First-principles data

At the r2SCAN+rVV10 level, RbHgI3 [P21/c, monoclinic] shows a shear modulus of 5 GPa and a Young's modulus of 12 GPa.